Pd4 Pt2 Sc7 Ta1 Zn2 [R3m], distant pair / DFT-r2SCAN / density of states within about 0.4 eV of the Fermi energy 0.677 states/eV per atom
Ca3 Cu1 In3 Si2 [P31m], point defect V_Si⁰, 27 atoms per supercell / DFT-r2SCAN / density of states within about 0.4 eV of the Fermi energy 0.266 states/eV per atom
As2 Au1 La1 Zn1 [P3m1], point defect In_Zn, 1 out of 9 / DFT-r2SCAN (remark: doubtful) / density of states within about 0.4 eV of the Fermi energy 0.180 states/eV per atom
Ga1 Nb2 Zn3 [R-3m] / DFT (LDA) / density of states within about 0.4 eV of the Fermi energy 0.461 states/eV per atom
Mo5 Ta4 Ti1 [P4/mmm], point defect Hf_Ti, 1 out of 4 / DFT-r2SCAN / density of states within about 0.4 eV of the Fermi energy 0.932 states/eV per atom
Ca1 Ga2 Mg1 [P4/mmm], point defect Al_Ga, 1 out of 16 / HSE12 / density of states within about 0.4 eV of the Fermi energy 0.261 states/eV per atom
Ni1 Pt4 Si3 Sr2 [P-4m2], point defect V_Si⁰ (4-fold site), 30 atoms per supercell / DFT-r2SCAN / density of states within about 0.4 eV of the Fermi energy 0.588 states/eV per atom
Nb4 Rh1 Ti4 [I4/mmm], point defect V_Ti⁰, 27 atoms per supercell / DFT-HSE06 / density of states within about 0.4 eV of the Fermi energy 0.970 states/eV per atom